Calculated properties

| Crystal | Case | Functional | Remark | Result |
|---|---|---|---|---|
| gas-phase protolysis Si(CH3)3(N(CH3)2) + CH3SH → Si(CH3)2(N(CH3)2)(SCH3) + CH4 | - | CCSD(T)//ωB97X-D3(BJ) | - | enthalpy of reaction at 298 K -73.2 kJ/mol |
| gas-phase oxidative addition Ru(cymene) + CH3OH → RuH(cymene)(CH3O) | cymene: p-cymene | PBE0-D3(BJ)//ωB97X-D3(BJ) (ωB97X-V for some structures) | the same calculation in ωB97M-V missed its lab check on transition metals' reaction enthalpies | enthalpy of reaction at 298 K -157.6 kJ/mol |
| WOF4 + AlI3 → WOF3I + AlFI2 (gas-phase ligand exchange) | - | ωB97M-V//ωB97X-D3(BJ) | not checked against measurements | enthalpy of reaction at 298 K 7.8 kJ/mol; ΔrG(100 °C, 1 bar) -1.6 kJ/mol; ΔrG(200 °C, 1 bar) -4.4 kJ/mol; ΔrG(300 °C, 1 bar) -7.2 kJ/mol; ΔrG(400 °C, 1 bar) -10.1 kJ/mol |
| gas-phase silylation TaCp(CO)4 + SiH4 → Ta(SiH3)(CO)4 + CpH | - | PW6B95-D3(BJ)//ωB97X-D3(BJ) | not checked against measurements; an atom bridges the metal and another atom in the product | enthalpy of reaction at 298 K 278.4 kJ/mol |
| the gas-phase ligand exchange YCl3 + AlI3 → YCl2I + AlClI2 | - | PBE0-D3(BJ)//ωB97X-D3(BJ) | not checked against measurements | enthalpy of reaction at 298 K -0.2 kJ/mol |
| gas-phase oxidative addition CuCp + CH4 → CuH(CH3)Cp | - | r2SCAN-D4//ωB97X-D3(BJ) | the same calculation in ωB97M-V missed its lab check on transition metals' reaction enthalpies; a species has a lower, rearranged form; a species is a high-lying triplet, not what would really form | enthalpy of reaction at 298 K 161.1 kJ/mol |
| gas-phase silylation Mo(CH2CHCH2)Cp(CO)2 + SiHCl3 → Mo(SiCl3)Cp(CO)2 + CH3CHCH2 | - | r2SCAN-D4//ωB97X-D3(BJ) | not checked against measurements; an atom bridges the metal and another atom in the product | enthalpy of reaction at 298 K 37.9 kJ/mol |
| gas-phase addition reaction of WOCl4 with HF giving W(OH)Cl4F | - | PW6B95-D3(BJ)//ωB97X-D3(BJ) | not checked against measurements | enthalpy of reaction at 298 K -4.3 kJ/mol |
| AlF3 + PH3 → Al(PH2)F2 + HF (gas-phase protonolysis) | - | PBE0-D3(BJ)//ωB97X-D3(BJ) | - | enthalpy of reaction at 298 K 109.3 kJ/mol |
| gas-phase silyl group transfer between SiBr4 and SiH2Cl2 producing SiHCl2SiBr3 and HBr | - | CCSD(T)//ωB97X-D3(BJ) | not checked against measurements | enthalpy of reaction at 298 K 77.1 kJ/mol |
| the gas-phase protolysis MoO(NH2)3Cl + NH3 → MoO(NH2)4 + HCl | - | PBE0-D3(BJ)//ωB97X-D3(BJ) | the same calculation in ωB97M-V missed its lab check on transition metals' reaction enthalpies | enthalpy of reaction at 298 K 99.2 kJ/mol |
| gas-phase reaction Ir(hfac)(CO) + HCl → IrH(hfac)Cl(CO) | hfac: hexafluoroacetylacetonate | r2SCAN-D4//ωB97X-D3(BJ) | the same calculation in ωB97M-V missed its lab check on transition metals' reaction enthalpies | enthalpy of reaction at 298 K -205.4 kJ/mol |
| TiHF3 + AlH3 → TiH2F2 + AlH2F (gas-phase ligand exchange) | - | r2SCAN-D4//ωB97X-D3(BJ) | not checked against measurements | enthalpy of reaction at 298 K 39.5 kJ/mol |
| insertion reaction Ta(CH3)3Cl2 + GeH2 → Ta(GeH2CH3)(CH3)2Cl2 in the gas phase | - | CCSD(T)//ωB97X-D3(BJ) | the same calculation in ωB97M-V missed its lab check on transition metals' reaction enthalpies | enthalpy of reaction at 298 K -175.6 kJ/mol |
| vapor-phase protolysis CoCl2 + HN(CH3)2 -> Co(N(CH3)2)Cl + HCl | - | PBE0-D3(BJ)//ωB97X-D3(BJ) | the same calculation in ωB97M-V missed its lab check on transition metals' reaction enthalpies | enthalpy of reaction at 298 K 74.6 kJ/mol |
| the gas-phase insertion WCl5 + GeH2 → W(GeH2Cl)Cl4 | - | PBE0-D3(BJ)//ωB97X-D3(BJ) | the same calculation in ωB97M-V missed its lab check on transition metals' reaction enthalpies; strong spin-orbit coupling is left out; the bond is only partly broken in the product | enthalpy of reaction at 298 K -195.5 kJ/mol |
| the gas-phase oxidative addition Rh(hfac)(CO)2 + H2 → RhH2(hfac)(CO)2 | hfac: hexafluoroacetylacetonate | PW6B95-D3(BJ)//ωB97X-D3(BJ) | the same calculation in ωB97M-V missed its lab check on transition metals' reaction enthalpies | enthalpy of reaction at 298 K 44.5 kJ/mol |
| the gas-phase protolysis WBr2F3 + HF → WBrF4 + HBr | - | ωB97M-V//ωB97X-D3(BJ) | this method missed its lab check on transition metals' reaction enthalpies; strong spin-orbit coupling is left out | enthalpy of reaction at 298 K -12.0 kJ/mol; ΔrG(100 °C, 1 bar) -12.5 kJ/mol; ΔrG(200 °C, 1 bar) -12.9 kJ/mol; ΔrG(300 °C, 1 bar) -13.2 kJ/mol; ΔrG(400 °C, 1 bar) -13.6 kJ/mol |
| gas-phase protolysis Ru(Me-amd)2(CO)2 + H2O2 → Ru(Me-amd)(OOH)(CO)2 + HMe-amd | HMe-amd: N,N'-dimethylacetamidine, Me-amd: N,N'-dimethylacetamidinate | ωB97M-V//ωB97X-D3(BJ) | this method missed its lab check on transition metals' reaction enthalpies | enthalpy of reaction at 298 K 64.9 kJ/mol; ΔrG(100 °C, 1 bar) 57.2 kJ/mol; ΔrG(200 °C, 1 bar) 53.2 kJ/mol; ΔrG(300 °C, 1 bar) 49.0 kJ/mol; ΔrG(400 °C, 1 bar) 44.4 kJ/mol |
| gas-phase protolysis Co(EtCp)2 + HCOOH → Co(EtCp)(HCOO) + EtCpH | EtCpH: 1-ethylcyclopentadiene | PW6B95-D3(BJ)//ωB97X-D3(BJ) | the same calculation in ωB97M-V missed its lab check on transition metals' reaction enthalpies; a ground state's spin is unsure | enthalpy of reaction at 298 K 28.8 kJ/mol |
| gas-phase protolysis SiH(N(CH3)2)3 + HCOOH → SiH(N(CH3)2)2(OCHO) + HN(CH3)2 | - | PBE0-D3(BJ)//ωB97X-D3(BJ) | - | enthalpy of reaction at 298 K -36.9 kJ/mol |
| gas-phase ligand exchange PtH2(CH3)Cp + AlH3 → PtH3Cp + AlH2(CH3) | - | PBE0-D3(BJ)//ωB97X-D3(BJ) | not checked against measurements | enthalpy of reaction at 298 K -71.8 kJ/mol |
| the gas-phase reaction cyclo[CH2CH2CHCHCHCHCHCH] → cyclo[CCCH2CH2CHCHCHCH] + H2 | - | ωB97M-V//PBE0-D3(BJ) | not checked against measurements | reaction enthalpy at 298 K 139.6 kJ/mol |
| abstraction reaction OH + Cu(Me-amd) → H2O + Cu(CH3NC(CH2)NCH3) (gas phase) | Me-amd: N,N'-dimethylacetamidinate | CCSD(T)//ωB97X-D3(BJ) | the same calculation in ωB97M-V missed its lab check on transition metals' reaction enthalpies | enthalpy of reaction at 298 K -91.7 kJ/mol |
| gas-phase protolysis TaH3Cp2 + HI → TaH2Cp2I + H2 | - | ωB97M-V//ωB97X-D3(BJ) | this method missed its lab check on transition metals' reaction enthalpies | enthalpy of reaction at 298 K -94.2 kJ/mol; ΔrG(100 °C, 1 bar) -81.5 kJ/mol; ΔrG(200 °C, 1 bar) -77.9 kJ/mol; ΔrG(300 °C, 1 bar) -74.5 kJ/mol; ΔrG(400 °C, 1 bar) -71.1 kJ/mol |
| the gas-phase abstraction Rh(EtCp)(CO)2 + O → Rh(cyclo[C(CH2CH2)CHCHCHCH])(CO)2 + OH | - | PW6B95-D3(BJ)//ωB97X-D3(BJ) | the same calculation in ωB97M-V missed its lab check on transition metals' reaction enthalpies | enthalpy of reaction at 298 K -5.4 kJ/mol |
| BBr3 + HN(CH3)2 → BBr2N(CH3)2 + HBr (gas-phase protonolysis) | - | CCSD(T)//ωB97X-D3(BJ) | - | enthalpy of reaction at 298 K -83.7 kJ/mol |
| the gas-phase ligand exchange RhH2F4 + AlH3 → RhH3F3 + AlH2F | - | ωB97M-V//ωB97X-D3(BJ) | not checked against measurements; a species has a lower, rearranged form; a species is a high-lying quartet, not what would really form | enthalpy of reaction at 298 K -334.4 kJ/mol; ΔrG(100 °C, 1 bar) -341.5 kJ/mol; ΔrG(200 °C, 1 bar) -343.1 kJ/mol; ΔrG(300 °C, 1 bar) -344.5 kJ/mol; ΔrG(400 °C, 1 bar) -345.9 kJ/mol |
| SnH(CH3)3 + BH3 → SnH2(CH3)2 + BH2CH3 (gas-phase ligand exchange) | - | CCSD(T)//ωB97X-D3(BJ) | not checked against measurements | enthalpy of reaction at 298 K -23.3 kJ/mol |
| RuOF4 + AlH(CH3)2 → RuH(O)F3 + Al(CH3)2F (gas-phase ligand exchange) | - | CCSD(T)//ωB97X-D3(BJ) | not checked against measurements; a species has a lower, rearranged form | enthalpy of reaction at 298 K -241.4 kJ/mol |
| RuH(O)F3 + BH3 → RuH2(O)F2 + BH2F (gas-phase ligand exchange) | - | PBE0-D3(BJ)//ωB97X-D3(BJ) | not checked against measurements; a species has a lower, rearranged form | enthalpy of reaction at 298 K -187.2 kJ/mol |
| gas-phase protolysis SiH3N(CH3)2 + CH3CH(CH3)OH → SiH2(N(CH3)2)(OCH(CH3)2) + H2 | - | PBE0-D3(BJ)//ωB97X-D3(BJ) | - | enthalpy of reaction at 298 K -99.1 kJ/mol |